First-principles data

SrIr₂Si₂ (I4/mmm, no. 139) / isotropic Eliashberg theory in PBEsol / isotropic Eliashberg T_c: 0.0 K
LaNi4Sn2 (I4/mcm), element: Sn / PET-MAD, harmonic, on a structure that the potential relaxed and DFT didn't / MLIP-predicted lowest ω_opt(Γ) (< 0 if imaginary): 56 1/cm / ML-potential frequency of the top Gamma-point phonon excluding the LO shift: 246 1/cm / lowest cell-doubling zone-boundary phonon frequency (MLIP, imaginary modes shown as negative): -33 1/cm / most negative phonon frequency (MLIP, 0 if no imaginary modes): -33 1/cm / phonon ω_max (MLIP): 248 1/cm
PtGeS (Pca21) / a calculation of effective masses (r2SCAN on HSE06's structure, without spin-orbit coupling) / lowest hole effective mass in any crystal direction: 0.31 m_e / effective hole mass m_h* along the direction of largest mass: 0.72 m_e / splitting between the top two valence bands at the VBM: 0.52 eV / minimum energy separation to the next conduction band for states near the CBM: 0.34 eV / minimum VB1–VB2 splitting over states near the VBM: 0.00 eV
MgIr₃Al₂ (Cmmm, no. 65) / r2SCAN / E_form: -0.9 eV per atom